When tetragonal TiHf4N4 (space group I4/m) is calculated with PBEsol+SOC, the density of states within about 0.2 eV of the Fermi energy is 0.468 states/eV per atom.

We ran LDA on Li2HgGeS2Se2 (space group Fmm2) (-2% biaxial strain in the (001) plane) and found that its me* is 0.17 m₀.